Simulation summary

Pd4NiAgSn2 (P4/nmm, No. 129)
functional: PBEsol
formation energy: -0.39 eV atom⁻¹

HfZr3SnO10 (R3m)
functional: PBEsol
formation energy: -3.14 eV atom⁻¹

BaPdMnGa (R3m, No. 160)
functional: TPSS
remark: doubtful: it includes the strain energy of another functional's geometry
formation energy: -0.28 eV atom⁻¹

Na2BaSiSe4 (I-42m)
functional: MACE-MPA-0 (machine-learned potential)
formation energy: -1.17 eV atom⁻¹